Calculated properties

Compound & Space group & System & Theory & Remark & Result \\
\hline
Hf2CN & P4/mmm & +3% biaxial strain in the (100) plane, other dimensions held & DFT (PBE) & doubtful & energy relative to the unstrained cell 39.82 meV/atom \\
K4ZnP2 & R-3m & +0.5% biaxial strain in the (0001) plane & DFT (PBEsol) & - & energy relative to the unstrained cell 0.212 meV/atom; mean in-plane stress, positive in tension 0.202 GPa \\
orthorhombic InS & Pnnm & +1.5% shear strain between [100] and [001] & DFT-LDA & - & energy relative to the unstrained cell 0.203 meV/atom; shear stress 0.191 GPa \\
LiCdPO4 & I-4 & -1.6% biaxial strain in the (110) plane & MACE-MPA-0 (machine-learned potential) & - & energy relative to the unstrained cell 1.777 meV/atom; mean in-plane stress, positive in tension -1.298 GPa \\
monoclinic ordered CdW0.5Mo0.5O4 & P2 & [001] axis strained uniaxially by -2.4% & DFT (PBE) & - & energy relative to the unstrained cell 3.281 meV/atom; uniaxial stress, positive in tension -3.303 GPa \\
monoclinic ordered Hf0.5Zr1.5CN & Cm & under biaxial strain of -0.75% in the (100) plane & PET-MAD-S 1.6 (machine-learned potential) & - & energy relative to the unstrained cell 2.041 meV/atom; mean in-plane stress, positive in tension -3.500 GPa \\
zircon-type LuVO4 & I41/amd & +3% uniaxial strain along [001] & PET-OMat-S (machine-learned potential) & - & energy relative to the unstrained cell 7.996 meV/atom; uniaxial stress, positive in tension 6.327 GPa \\
trigonal ordered Sn0.25Ge0.75 & P-3m1 & under biaxial strain of +4.5% in the (0001) plane & DFT (PBEsol) & - & energy relative to the unstrained cell 40.55 meV/atom; mean in-plane stress, positive in tension 5.162 GPa \\
orthorhombic Ti2ZrNbGe2Si6 & C222 & (010) biaxial strain, ε∥ = +1.6%, ε⊥ = 0 & PET-OMat-S (machine-learned potential) & - & energy relative to the unstrained cell 7.203 meV/atom; mean in-plane stress, positive in tension 4.451 GPa \\
orthorhombic SnSi5Ge6 & Pmm2 & [010] axis strained uniaxially by +0.75% & SevenNet-0 (machine-learned potential) & - & energy relative to the unstrained cell 0.264 meV/atom; uniaxial stress, positive in tension 0.481 GPa \\
monoclinic ordered Si0.5Ge0.5 & Cm & under biaxial strain of +1.2% in the (001) plane & GFN1-xTB (tight binding) & - & energy relative to the unstrained cell 2.717 meV/atom; mean in-plane stress, positive in tension 1.556 GPa \\
orthorhombic tridymite (SiO2) & C2221 & [100] axis strained by +2.4%, remaining dimensions unchanged & DFT-LDA & - & energy relative to the unstrained cell 1.530 meV/atom; uniaxial stress, positive in tension 1.522 GPa \\
orthorhombic SnSi2Ge3 & Imm2 & under biaxial strain of +1.2% in the (001) plane & DFT (PBE) & - & energy relative to the unstrained cell 2.425 meV/atom; mean in-plane stress, positive in tension 1.359 GPa \\
laitakarite (Bi4Se3) & R-3m & -0.8% biaxial strain in the (0001) plane & PET-OMAD-S+D3(BJ) (machine-learned potential) & - & energy relative to the unstrained cell 0.381 meV/atom; mean in-plane stress, positive in tension -0.268 GPa \\
rhombohedral potassium scandium oxide (KScO2) & R-3m & under biaxial strain of -0.8% in the (0001) plane & DFT (PBE) & - & energy relative to the unstrained cell 1.678 meV/atom; mean in-plane stress, positive in tension -2.149 GPa \\
orthorhombic GeSi2O6 & C222 & under biaxial strain of +3% in the (010) plane & SevenNet-l3i5 (machine-learned potential) & - & energy relative to the unstrained cell 14.65 meV/atom; mean in-plane stress, positive in tension 5.295 GPa \\
rhombohedral ordered Na0.8Li0.2F & R-3m & [0001] axis strained uniaxially by -0.5% & SevenNet-l3i5 (machine-learned potential) & - & energy relative to the unstrained cell 0.071 meV/atom; uniaxial stress, positive in tension -0.368 GPa \\
trigonal ordered Sn0.2Si0.8C & P3m1 & (0001) biaxial strain, ε∥ = +1.5%, ε⊥ = 0 & DFT (PBEsol) & - & energy relative to the unstrained cell 7.891 meV/atom; mean in-plane stress, positive in tension 7.275 GPa \\
Chevrel-phase Mo6SnS8 & - & under biaxial strain of +1.6% in the (10-10) plane & SevenNet-0 (machine-learned potential) & - & energy relative to the unstrained cell 2.973 meV/atom; mean in-plane stress, positive in tension 1.542 GPa \\
YTaAg3Ga3 & P-4m2 & +1.5% biaxial strain in the (110) plane, other dimensions held & PET-OMAD-S (machine-learned potential) & - & energy relative to the unstrained cell 5.332 meV/atom; mean in-plane stress, positive in tension 3.094 GPa \\
trigonal ordered Zn0.5Cd0.5Se & P3m1 & (0001) biaxial strain, ε∥ = +3.6%, ε⊥ = 0 & Stillinger-Weber (force field) & - & energy relative to the unstrained cell 29.49 meV/atom; mean in-plane stress, positive in tension 4.943 GPa \\
GeBiSbS4 & - & nanosheet, under an in-plane biaxial strain of +0.5% & DFT (PBEsol) & - & energy relative to the unstrained cell 0.287 meV/atom; mean in-plane stress, positive in tension 0.686 N/m \\
orthorhombic magnesium chromium molybdenum oxide (Mg2CrMoO8) & Amm2 & [100] axis strained uniaxially by -0.75% & PET-OMat-S (machine-learned potential) & - & energy relative to the unstrained cell 0.172 meV/atom; uniaxial stress, positive in tension -0.570 GPa \\
tetragonal SnPbSeTe & P4/mmm & [001] axis strained uniaxially by -3% & DFT-LDA & - & energy relative to the unstrained cell 13.23 meV/atom; uniaxial stress, positive in tension -5.178 GPa \\
orthorhombic intermetallic MnCoNi2 & Pmm2 & under biaxial strain of -3% in the (001) plane & DFT (PBEsol) & doubtful & energy relative to the unstrained cell 18.52 meV/atom \\
tetragonal ordered GaP0.5As0.5 & P-4m2 & under biaxial strain of +0.5% in the (100) plane & DFT (r2SCAN) & - & energy relative to the unstrained cell 0.595 meV/atom; mean in-plane stress, positive in tension 0.883 GPa \\
Be4La2YScO10 & P1 & -3% uniaxial strain along [001], other dimensions held & DFT (PBEsol) & - & energy relative to the unstrained cell 6.286 meV/atom; uniaxial stress, positive in tension -6.282 GPa \\
orthorhombic BC2N & P2221 & under biaxial strain of -1.6% in the (010) plane & DFT (PBE) & - & energy relative to the unstrained cell 9.280 meV/atom; mean in-plane stress, positive in tension -16.18 GPa \\
orthorhombic ordered Ta0.5Nb0.5P & Imm2 & under biaxial strain of +1.2% in the (010) plane & DFT (r2SCAN) & - & energy relative to the unstrained cell 4.413 meV/atom; mean in-plane stress, positive in tension 3.974 GPa \\
orthorhombic ordered AlP0.25As0.75 & Pmm2 & under biaxial strain of +2% in the (001) plane & CHGNet 0.3.0 (machine-learned potential) & - & energy relative to the unstrained cell 1.859 meV/atom; mean in-plane stress, positive in tension 0.654 GPa \\
orthorhombic intermetallic AgCu2Al3 & Fmm2 & (001) biaxial strain, ε∥ = +1.6%, ε⊥ = 0 & PET-OMat-S (machine-learned potential) & - & energy relative to the unstrained cell 4.853 meV/atom; mean in-plane stress, positive in tension 3.064 GPa \\
orthorhombic In2GaNAs2 & Imm2 & under biaxial strain of +2.4% in the (010) plane & PET-OMat-S (machine-learned potential) & - & energy relative to the unstrained cell 9.120 meV/atom; mean in-plane stress, positive in tension 2.665 GPa \\